DFT results

At the DFT (r2SCAN) level, a Ga atom (bonded to 4 O; 3.80 Å from the defect) at an O vacancy (charge 0; the missing O was bonded to 3 Ga; nearest metals Ga at 1.5 Å, Ga at 1.6 Å, Ga at 2.3 Å, In at 3.5 Å and Ga at 3.7 Å) in amorphous indium-gallium oxide (1:5 In:Ga) (remark: such values missed their lab check; a learned potential made the glass) shows a ⁷¹Ga quadrupolar coupling constant C_Q of -26.5 MHz and an EFG asymmetry parameter η of 0.28. According to r2SCAN+rVV10, one Se atom on free-standing pristine monolayer 1H-MoS2 (where it lands) has a frozen-sheet ν̃_harm of the highest guest mode of 255 cm^-1. At the rev-vdW-DF2 level, a 3-atom Bi cluster on 4H-SiC(0001), with one H on each top Si atom (lowest form found, unreacted with the surface) (remark: the same calculation in r2SCAN+rVV10 missed its lab check; rests on an intact structure that is metastable against reacting with the surface) shows a binding energy per atom relative to isolated adatoms (positive = bound) of 1.70 eV and an energy to remove one atom from the cluster as an isolated adatom of 2.24 eV. According to HSE06 ΔSCF on r2SCAN+rVV10 geometries, an N atom (in C8H22HfN3; bonded to 2 C and Hf; one of 2 alike) of the adsorbed product of the step O-Hf(NEt2)3* + NH3 → O-Hf(NH2)(NEt2)2* + HNEt2 (earlier: Hf(NEt2)4 binds at O-H and loses NEt2 as HNEt2) on OH-terminated α-cristobalite SiO₂(101) bearing 4.9 single Si–OH groups per square nanometer (coverage 0.61 per nm²) (remark: not checked against measurements; the product may have lower forms) has a N 1s CLS referenced to N bonded to 2 C and Hf in free Hf(NEt2)4 molecule of 0.14 eV. At the rev-vdW-DF2 level, HCOOH(ads) → CHOH(ads) + O(ads) on Ru(0001) at a Cl precoverage of 5.9 nm⁻² (1.02 nm² cell) (remark: this method missed its lab check on clean surfaces' barriers; any barrier to entering the layer is left out) shows a saddle-point energy with respect to the gaseous reactant of 0.22 eV. At the DFT-PBEsol level, polar orthorhombic (Pca21) HfO₂ with Ti on 12.5% of the cation sites ((111) film at 0% biaxial strain, one quasi-random Hf28Ti4O64 cell, uniform polarization reversal through the tetragonal structure) (remark: the same calculation in r2SCAN+rVV10 missed its lab check; the tetragonal structure is distorted; real films switch at far lower fields) shows a forward-switching intrinsic Ec, from the steepest gradient of the energy–polarization path of 11.0 MV/cm and an intrinsic coercive field from the maximum slope of the switching path, backward of 15.0 MV/cm. At the DD-PBE0 level, N on O's site in amorphous Ga-Zn oxide (Ga:Zn = 5:1) (mean over sites) (remark: a learned potential made the glass; not checked against measurements, and a related check on crystals missed; the sites that gave a value needn't be typical) shows an O-vacancy filling reaction energy vs. ½N₂ (q_empty = +2, q_filled = -1, EF at CBM, favorable below zero) of -3.76 eV. According to hybrid DFT (HSE06), an O vacancy near the interface of SiO2 on the polar faces of 4H-SiC (model 3) (1.1 Å into the amorphous SiO2 from interface 1, the Si face, (0001), of 4H-SiC against SiO2, at a site bonded to 2 Si) (remark: one site in one model) has a net spin magnetic moment in charge state +2 of 0.00 μ_B and a minimum silicon–silicon separation across the vacancy in the +2 charge state of 4.37 Å. At the hybrid DFT (HSE06) level, Mn on Ga's site in zinc-blende GaAs (F-43m) (charge -1, spin 5/2, about Td symmetry, nucleus: Ga with 4 As at 2.44 to 2.46 Å, 8.03 Å from the atom with the most spin, mean of 12 alike) (remark: the isotropic part lacks core polarization) shows a principal value of A(⁶⁹Ga) closest to zero of 1.49 MHz, a gallium-69 hyperfine parameter along the principal axis of second-strongest coupling of 1.49 MHz and a ⁶⁹Ga principal hyperfine coupling constant (largest in magnitude) of 1.71 MHz. According to DFT (r2SCAN), Liᵢ–Al_{Ge} in diamond-cubic Ge (Fd3̄m) (in its lowest form at each charge) has an algebraically smallest eigenvalue of Pij, the elastic dipole tensor, in the 0 charge state (positive if the crystal expands) of 3.6 eV, an intermediate principal elastic dipole component, charge 0 (sign convention: positive = expansive) of 3.6 eV and a largest eigenvalue of the defect force-dipole tensor at charge 0 (positive when the defect expands the lattice) of 5.1 eV. At the hybrid DFT (HSE06) level, Si_{Ga}–Ca_{Ga} in β-Ga₂O₃ (C2/m) (charge +1, spin 1/2, on the Ga site with 4 O at a mean 1.84 Å and the Ga site with 6 O at a mean 2.00 Å, about C1 symmetry, nucleus: Ca with 6 O at 2.18 to 2.32 Å, part of the defect, 2.32 Å from the atom with the most spin) (remark: the isotropic part lacks core polarization) shows a principal ⁴³Ca hyperfine coupling smallest in magnitude of 1.88 MHz, a ⁴³Ca hyperfine tensor eigenvalue of intermediate absolute value of 2.68 MHz and a largest principal ⁴³Ca hyperfine interaction constant by absolute value of 2.74 MHz. According to DFT-PBEsol, Sc-doped rutile TiO₂ with 1 Sc replacing Ti and 1 interstitial Li per 16 formula units (lowest arrangement found, stress-free, space group P1, the ideal rutile cell's axes a ≤ b) (remark: the same calculation in PBEsol on the r2SCAN+rVV10 structure missed its lab check; the rutile cell can't hold a distortion that may lower it) has a high-frequency dielectric constant along a of 6.76, a high-frequency dielectric constant along b of 6.79 and a high-frequency dielectric constant along c of 8.13. According to r2SCAN+rVV10, an isolated W adatom at a close-packed step edge of Pt(100) (remark: this method missed its lab check on metal adatoms; the program warned about an electronic state; one such structure, met by chance) has an E_ads relative to the isolated atom, incorporated or surface-restructured configuration of -9.194 eV. At the HISS level, H interstitial in amorphous In-Sn-Zn-O (In:Sn:Zn = 1:1:1) (150-atom sample no. 3) (remark: a learned potential made the glass; not checked against measurements) shows a depth of the (+1/-1) level below the conduction band edge with each charge state at its most stable site and only the hydride counted at -1 of -0.77 eV and an energy of the conduction band minimum relative to the (+1/-1) transition level, between each charge state's most favourable site of -0.01 eV. At the DD-PBE0 on HSE06 geometries level, C_{N}–C_{N} in 2H-AlN (charge -1, spin 1/2, about Cs symmetry, nucleus: Al with 3 N at 1.90 to 1.91 Å and 1 C at 1.91 Å, 3.63 Å from the atom with the most spin, mean of 2 alike) (remark: the isotropic part lacks core polarization) shows an isotropic hyperfine parameter a for ²⁷Al of -16.3 MHz and an axial part b of the aluminum-27 hyperfine interaction (A∥ = A_iso + 2b) of 0.66 MHz. At the DFT (r2SCAN) level, an O atom (bonded to 2 In and 2 Zn; 2.61 Å from the defect) at an O vacancy (charge +2; the missing O was bonded to 4 In; nearest metals In at 2.1 Å, In at 2.3 Å, In at 2.5 Å, In at 2.6 Å and In at 3.3 Å) in amorphous In-Zn oxide (In:Zn = 2:1) (remark: not checked against measurements; a learned potential made the glass; without the cell's charged background, about 0.2 eV higher per unit of positive charge; with the core hole its sign may differ) shows an initial-state O 1s core-level shift (CLS) from the mean O binding energy in the defect-free film of -0.38 eV and a change in the atom's initial-state O 1s binding energy on introducing the defect of 0.44 eV. At the DFT (r2SCAN) level, Ru on Zr's site in ZrSiO4 (I41/amd) (remark: this charge state isn't settled) shows a Q_Bader(Ru), q = 0 of 2.06 e and a Q_Bader(Ru), q = -2 of 1.24 e. At the r2SCAN+rVV10 on rescaled PBEsol geometries level, adsorbed N* on the (111) facet of cubic Ir (Fm3̄m) (unreconstructed, with the B step (close-packed, with a triangular microfacet), on the vicinal (332) surface with terraces 12.5 Å wide, one N per 8.1 Å of step) (remark: this method missed its lab check) shows a step binding energy (most stable step site vs. most stable terrace site, positive if the step is favored) of 0.43 eV, a change in step energy per unit length on moving N from the terrace to the step of -52 meV/Å, a log₁₀(θ_step/θ_terrace) for the most favorable step and terrace sites in the dilute Boltzmann limit at 25 °C of 7.2, a log₁₀(θ_step/θ_terrace) for the most favorable step and terrace sites in the dilute Boltzmann limit at 200 °C of 4.5 and a log₁₀(θ_step/θ_terrace) for the most favorable step and terrace sites in the dilute Boltzmann limit at 400 °C of 3.2. According to ωB97X-D3(BJ), the gas-phase ligand exchange HfH2I2 + AlH3 → HfH3I + AlH2I has a d(Hf-I) for the reacting bond of reactant 1 of 2.65 Å, a Mayer's bond order for the reacting hafnium-iodine bond in the first-listed reactant of 1.20, an atomic charge of Hf in the first reactant from Hirshfeld population analysis of 0.55 e, a length of the aluminum–hydrogen bond that reacts in the second reactant of 1.59 Å, a second-reactant Mayer bond order for the Al–H bond that undergoes reaction of 0.95 and a Hirshfeld atomic charge q(Al) in the second reactant of 0.49 e. According to transition-state theory on r2SCAN+rVV10, a lone Pb ad-atom directly on InP(110), with no layer in between (remark: this method missed its lab check on barriers) has a surface-diffusion hop rate per path, second-lowest-barrier direction, 25 °C of 0.00010 s⁻¹, a surface-diffusion hop rate per path, second-lowest-barrier direction, 100 °C of 0.18 s⁻¹, a surface-diffusion hop rate per path, second-lowest-barrier direction, 250 °C of 920 s⁻¹ and a surface-diffusion hop rate per path, second-lowest-barrier direction, 400 °C of 100000 s⁻¹. At the rev-vdW-DF2 level, an ordered monolayer of the alcohol C12H26O (R-OH → RO* + H*, R = dodecyl, H* on a surface anion) on unfunctionalized MgO(100) (3.79 molecules per nm², 1 per cell) (remark: not checked against measurements; protons moved, so the layer isn't quite the equation's product) shows an energy of reaction per attached molecule starting from the unfunctionalised substrate and the gas (negative if downhill) of -1.61 eV and a grafting energy per unit area from the vapour onto the ungrafted surface (negative = favourable) of -6.1 eV/nm². At the r2SCAN+rVV10 on rev-vdW-DF2 geometries level, an ordered monolayer of the alcohol C10H5F17O (R-OH → RO* + H*, R = 1H,1H,2H,2H-perfluorodecyl, H* on a surface anion) on pristine α-Al₂O₃(11̄02) (2.74 molecules per nm², 2 per cell) (remark: this kind of calculation missed its lab check; such changes were mostly too negative) shows a WF shift vs. uncoated substrate (flat-band vacuum-level step) of 0.34 eV. According to HISS, the point defect Cᵢ in monoclinic ZrO₂ (P2₁/c) (net spin 1 μB at charge -1 and 0 μB at charge -2, in a metastable form at charge -2) (remark: one charge is never the lowest (negative U); this method missed its lab check) has a (-/2-) defect level above the top of the valence band of 4.38 eV and a (-/2-) defect level below the bottom of the conduction band of 1.76 eV. According to rev-vdW-DF2, atomic H adsorbed on Ni-terminated δ-Ni2Si(100) (axes b < a < c) precovered with 15.3 Si per nm² (1.05 nm² cell) has a closest H(ads)–Si(surf) contact of 1.51 Å.